learned potential, on a structure that it relaxed and DFT didn't run on BaNiTeO6 [P312], (11-21) surface finished: OH adsorption energy from a machine learning potential (structure relaxed with that potential, not DFT) = 0.51 eV
r2SCAN meta-GGA run on MnCo5Al6 [Cmmm] finished: elongation ratio of the Wulff shape = 1.02, Wulff shape flatness = 1, area-averaged γ of the equilibrium crystal shape (ECS) = 2.13 J m-2, formation energy of a 5-nanometer particle = -0.267 eV/atom, equilibrium morphology sphericity = 0.93
r2SCAN meta-GGA run on Li3Sr2Ge5(130) surface [Ibam] finished: γ_surf = 0.63 J m-2
an estimate of Ce³⁺'s light (r2SCAN+U ΔSCF and a learned potential's force constants) run on aragonite (CaCO3) finished: estimated Stokes shift of the Ce³⁺ emission = 0.28 eV, estimated spectral width of each of the two luminescence bands of trivalent cerium at room temperature = 216 meV
HSE06 hybrid DFT run on Zn3TeSe2 [Cc] finished: calculated Eg^dir = 2.27 eV
r2SCAN+rVV10 run on Y4BS3 [R-3m] finished: heat of formation = -1.81 eV/atom
r2SCAN meta-GGA run on BaZn3Sn [I4mm] finished: mean atomic volume = 23.7 Å³/atom
r2SCAN meta-GGA run on Tl2S [R3] finished: ε_elec from r2SCAN = 11.91
r2SCAN+rVV10 run on Zn4Te3Se(010) surface [Pmm2] finished: semilocal electron affinity χ = E_vac − EC = 3.72 eV, IE (semilocal DFT) = 5.33 eV
r2SCAN meta-GGA run on HfMoC2 [R3m], point defect H_i finished: H–host binding energy for a single guest atom = -1.43 eV, change in cell volume induced by one extra hydrogen atom = 2.0 Å^3, change in total magnetic moment of the cell on adding one H atom = 0.00 μB
r2SCAN+rVV10 run on TlCaCl3 [Pnma] finished: net magnetic moment μ = 0.00 μB/atom
HSE06 hybrid DFT run on Sr3Ga2O6 [R-3c] finished: calculated Eg^dir = 4.56 eV
r2SCAN+rVV10 run on CdClF [R-3m] finished: mass density = 4.93 g/cm³, energy above the convex hull of competing phases = 4 meV atom⁻¹, cohesive energy Ec = 3.15 eV/atom
band alignment in G0W0 (on r2SCAN's bands) run on PbZrO4 [P2/c], (010) surface finished: quasiparticle ionisation energy (IE) from G_0W_0 = 8.19 eV, one-shot GW electron affinity at the most stable facet = 4.80 eV
r2SCAN+rVV10 run on Mg5O4(OH)2 [R-3m] finished: shear modulus μ = 86 GPa, tensile modulus = 205 GPa
optB86b-vdW run on Mn7ZnN2 [P4/mmm] finished: mass density = 7.51 g/cm³, energy above the convex hull of competing phases = 21 meV atom⁻¹, DOS at EF = 0.83 per eV per atom
r2SCAN+D4 run on La3N2 [P-3m1] finished: shear modulus μ = 18 GPa, tensile modulus = 49 GPa
HSE06 with spin-orbit coupling where it matters, at 300 K run on pyrochlore Y2Ti2O7 finished: conduction-band DOS effective mass from HSE06 = 1.56 m0
r2SCAN+rVV10 run on ScCd3(21-30) surface [P63/mmc] finished: work function Φ = 4.20 eV
r2SCAN meta-GGA run on NiPdSi2 [P21/m], point defect He_i finished: He–host binding energy for a single guest atom = -3.17 eV, change in cell volume induced by one extra helium atom = 6.9 Å^3, change in total magnetic moment of the cell on adding one He atom = 0.00 μB
r2SCAN meta-GGA run on B-type Sc2O3 [C2/m] finished: elongation ratio of the Wulff shape = 1.03, Wulff shape flatness = 1.46, Wulff area fraction of the main facet family = 32 %, area-averaged γ of the equilibrium crystal shape (ECS) = 1.132 J m-2, formation energy of a 5-nanometer particle = -3.684 eV/atom, equilibrium morphology sphericity = 0.88
r2SCAN meta-GGA run on CaGaN [P4/nmm], neutral point defect V_Ga finished: net magnetic moment of the vacancy supercell relative to the pristine supercell = 0.00 μB
r2SCAN meta-GGA run on Nb3Al2C(110) surface [P4132] finished: adsorption energy E_ads of F at the r2SCAN level = -2.44 eV
r2SCAN meta-GGA run on Ag2ZnSnTe2S2(010) surface [Fmm2] (remark: on the ZnSnS2 side of (010), next to S and Sn) finished: Ea(H2(g) dissociative adsorption, r2SCAN) = 0.836 eV, r2SCAN energy of H2 fragments coadsorbed on neighboring sites = 0.69 eV, transition-state (TS) energy for H2 splitting at the r2SCAN level = 0.84 eV